Calculated properties

Hf2ZrAu3Ag3Zn3 [Imm2] by LDA (remark: doubtful: it includes the strain energy of another functional's geometry) → alloy formation enthalpy from the F-43m parent compounds HfAuAgZn and ZrAuAgZn -1.027 meV/atom